DFT results

Q: What does optB88-vdW//rev-vdW-DF2 give for NH2NH adsorbed on Mo(321) precovered with 1.2 C6H6 per nm² (1.67 nm² cell) (remark: the same calculation in rev-vdW-DF2 missed its lab check on clean surfaces; the clean surface's cell may differ in width)?
A: The change in adsorption energy from the clean surface (positive if weaker) is 0.13 eV.

Q: What does r2SCAN+rVV10//rev-vdW-DF2 give for atomic O adsorbed on Rh(211) precovered with 7.9 O per nm² (1.78 nm² cell) (remark: the same calculation in rev-vdW-DF2 missed its lab check on clean surfaces; the layer rearranges into a higher form than its reference, and a lower one may exist; the slab's lower magnetic state isn't used; the clean surface's cell may differ in width)?
A: The change in adsorption energy from the clean surface (positive if weaker) is 0.83 eV.

Task: estimate the RPBE//rev-vdW-DF2 result for CH3 adsorbed on Al-terminated RuAl(100) precovered with 2.5 (EtCp) per nm² (cell cross-section 1.61 nm^2) (remark: the same calculation in rev-vdW-DF2 missed its lab check on clean surfaces; the layer rearranges into a higher form than its reference, and a lower one may exist; the search may have missed a lower arrangement of the layer; the clean surface's cell may differ in width).
Answer: change in adsorption energy from the clean surface (positive if weaker) 1.03 eV

Task: estimate the optB88-vdW//rev-vdW-DF2 result for CO-precovered Ru(0001) (9.8 CO per nm²) with adsorbed CH3CHOH (cell cross-section 1.02 nm^2) (remark: the same calculation in rev-vdW-DF2 missed its lab check on clean surfaces; includes a transfer of charge that depends on the cell, and is probably overstated; it binds differently on the clean surface).
Answer: change in adsorption energy from the clean surface (positive if weaker) 0.00 eV

Q: What does optB88-vdW//rev-vdW-DF2 give for SiH3Cl adsorbed on Si-terminated Mo3Si(110) precovered with 17.7 F per nm² (1.35 nm² cell) (remark: the same calculation in rev-vdW-DF2 missed its lab check on clean surfaces; the surface itself rearranges; it binds differently on the clean surface)?
A: The change in adsorption energy from the clean surface (positive if weaker) is 1.06 eV.

Q: What does RPBE//rev-vdW-DF2 give for AlH(CH3) adsorbed on Al/Ni-terminated NiAl(110) precovered with 3.0 (EtCp) per nm² (cell cross-section 1.64 nm^2) (remark: the same calculation in rev-vdW-DF2 missed its lab check on clean surfaces; an adsorbed state may be short-lived; the clean surface's cell may differ in width)?
A: The change in adsorption energy from the clean surface (positive if weaker) is 0.55 eV.

Q: What does rev-vdW-DF2 give for NH3(ads) on Ir(111) at a preadsorbed hfac coverage of 1.9 nm⁻² (1.61 nm² cell, hfac: hexafluoroacetylacetonate) (remark: this method missed its lab check on clean surfaces; the clean surface's cell may differ in width)?
A: The change in adsorption energy from the clean surface (positive if weaker) is -0.19 eV.

Q: What does RPBE//rev-vdW-DF2 give for atomic H adsorbed on Ni/Si-terminated NiSi(111) precovered with 1.3 (EtCp) per nm² (1.54 nm² cell) (remark: the same calculation in rev-vdW-DF2 missed its lab check on clean surfaces; the clean surface's cell may differ in width)?
A: The change in adsorption energy from the clean surface (positive if weaker) is -0.05 eV.

Q: What does RPBE//rev-vdW-DF2 give for SiH4 adsorbed on Si-terminated CoSi2(111) precovered with 3.4 (EtCp) per nm² (cell cross-section 1.49 nm^2) (remark: the same calculation in rev-vdW-DF2 missed its lab check on clean surfaces; the layer has a lower arrangement that the search missed; the clean surface's cell may differ in width)?
A: The change in adsorption energy from the clean surface (positive if weaker) is 0.07 eV.

Q: What does optB88-vdW//rev-vdW-DF2 give for MoH2Cp2 adsorbed on Si-terminated tetragonal MoSi2(112) precovered with 4.8 I per nm² (cell cross-section 1.65 nm^2) (remark: the same calculation in rev-vdW-DF2 missed its lab check on clean surfaces; the surface itself rearranges; the layer rearranges into a higher form than its reference, and a lower one may exist; an adsorbed state may be short-lived)?
A: The change in adsorption energy from the clean surface (positive if weaker) is 0.53 eV.

Task: estimate the r2SCAN+rVV10//rev-vdW-DF2 result for TiCpCl3 adsorbed on Si-terminated C54-TiSi2(111) precovered with 8.8 Si per nm² (cell cross-section 1.82 nm^2) (remark: the same calculation in rev-vdW-DF2 missed its lab check on clean surfaces; the search may have missed a lower arrangement of the layer; the clean surface's cell may differ in width).
Answer: change in adsorption energy from the clean surface (positive if weaker) -0.08 eV

Task: estimate the rev-vdW-DF2 result for Ni(CH2CHCH2)2 on Ni-terminated δ-Ni2Si(100) (b < a < c setting) with 4.8 I nm⁻² preadsorbed (cell cross-section 1.05 nm^2) (remark: this method missed its lab check on clean surfaces; close to its periodic image, so may depend on the cell's size; it binds differently on the clean surface).
Answer: change in adsorption energy from the clean surface (positive if weaker) 1.92 eV

Q: What does r2SCAN+rVV10//rev-vdW-DF2 give for adsorbed Al(CH3)2 on the Al/Sc-terminated (111) surface of Al3Sc at a cyclopentadienyl precoverage of 3.0 nm⁻² (cell cross-section 2.03 nm^2) (remark: the same calculation in rev-vdW-DF2 missed its lab check on clean surfaces; the surface itself rearranges; may include a further rebuilding of the surface; the clean surface's cell may differ in width)?
A: The change in adsorption energy from the clean surface (positive if weaker) is 0.31 eV.

Task: estimate the optB88-vdW//rev-vdW-DF2 result for Al(CH3CH(CH2)CH3)3 adsorbed on Al-terminated θ-CuAl2(001) precovered with 5.5 I per nm² (cell cross-section 1.83 nm^2) (remark: the same calculation in rev-vdW-DF2 missed its lab check on clean surfaces; it may split as it lands; an adsorbed state may be short-lived; the search may have missed a lower arrangement of the layer; it binds differently on the clean surface).
Answer: change in adsorption energy from the clean surface (positive if weaker) 0.33 eV

Q: What does optB88-vdW//rev-vdW-DF2 give for Si2H6 adsorbed on Si-terminated IrSi(011) (axes b < a < c) precovered with 4.4 PF3 per nm² (cell cross-section 1.57 nm^2) (remark: the same calculation in rev-vdW-DF2 missed its lab check on clean surfaces; an adsorbed state may be short-lived; it may split as it lands; it binds differently on the clean surface)?
A: The change in adsorption energy from the clean surface (positive if weaker) is -0.01 eV.

Task: estimate the rev-vdW-DF2 result for HCN(ads) on NbSi2(10-12) with Si termination and a precoverage of 3.9 Si/nm² (cell cross-section 1.53 nm^2) (remark: this method missed its lab check on clean surfaces; the search may have missed a lower arrangement of the layer; the clean surface was searched harder than the layer).
Answer: change in adsorption energy from the clean surface (positive if weaker) 0.59 eV